Ba3SrO4 (barium strontium oxide) (Pm-3m), uniaxial [001] strain of +3% by DFT (PBE) -> electron effective mass 0.52 m_0